crystal; symmetry; case; functional; remark; ΔEf [eV]
SrIrGe3; I4mm; neutral Sr vacancy, 25-atom cell, from the pure elements; GGA-PBEsol; -; 3.96
AuCa2Ge4Ir3; P-4m2; neutral missing Au atom, 40-atom supercell, elemental reference states; r²SCAN; -; -0.01
K3TiTa2O9; P-3m1; neutral O interstitial, 30-atom cell, from the pure elements; SevenNet-l3i5 (machine-learned potential); -; 1.17
Br6Cs2Ta; Fm-3m; neutral missing Cs atom, 36-atom supercell, elemental reference states; GGA-PBEsol; -; 2.42
Al2Cu2NbTa; Amm2; neutral missing Nb atom, 36-atom supercell, elemental reference states; vdW-DF3-opt1; doubtful: it includes the strain energy of another functional's geometry; 3.06
CsHgNaS2; C2/m; neutral H in an interstitial position, 30-atom supercell, elemental reference states; r²SCAN; -; 1.32
Mo2Ta2W; Fmm2; neutral missing Mo atom (8-fold site), 35-atom supercell, elemental reference states; HSE; doubtful: it includes the strain energy of another functional's geometry; 4.40
AgMnPd14; P4/mmm; neutral missing Pd atom (site 3 of 5), 32-atom supercell, elemental reference states; r²SCAN; -; 1.43
Ga2Al2P3As; C2; neutral P-on-As antisite, 32-atom cell, from the pure elements; r2SCAN-L; doubtful: it includes the strain energy of another functional's geometry; -0.23
CaCl2I2Rb2; I4/mmm; neutral Rb self-interstitial, 35-atom supercell, elemental reference states; vdW-DF3-opt2; doubtful: it includes the strain energy of another functional's geometry; 1.25
B2 AlY; -; neutral missing Al atom, supercell of 32 atoms, under aluminum-rich conditions; MACE-MPA-0 (machine-learned potential); -; 1.37
In2Ga4PAs5; Cm; neutral Ga vacancy (site 3 of 4), 36-atom cell, from the pure elements; GGA-PBEsol; -; 3.39